Calculated properties

Task: estimate the DD-PBE0 on HSE06 geometries result for the point defect Va_Si in β-Si3N4 (charge 0, spin 1, about Cs symmetry, nucleus: N with 2 Si at 1.70 to 1.71 Å, with the most spin, mean of 2 alike).
Answer: ¹⁴N isotropic hyperfine coupling constant 11.5 MHz, axial part b of the ¹⁴N hyperfine interaction (A∥ = a_iso + 2b) 18.6 MHz, ¹⁴N quadrupole coupling constant e²qQ/h 5.70 MHz and integrated spin magnetization in the atom's Voronoi volume 0.820 electrons